DFT results

Crystal, Case, Method, Remark, Isotropic ⁶⁹Ga hyperfine coupling [MHz], Principal ⁶⁹Ga hyperfine value (smallest in size) [MHz], Principal ⁶⁹Ga hyperfine value (middle in size) [MHz], Principal ⁶⁹Ga hyperfine value (largest in size) [MHz]
amorphous InGaZnO4, "Ga atom (neighbours O at 1.83, 1.84, 1.89 and 1.94 Å; nearest metal Ga at 2.95 Å; 4.51 Å from the defect) at an O vacancy (charge +1; the missing O was bonded to 2 In and 1 Zn; nearest metals In at 1.9 Å, In at 2.2 Å, Zn at 2.5 Å, Ga at 3.4 Å and Ga at 3.6 Å)", LAK on r2SCAN geometries, not checked against measurements; a learned potential made the glass; the isotropic part lacks core polarization; this form is never the stable one in HSE06, 43.8, 39.1, 39.3, 52.9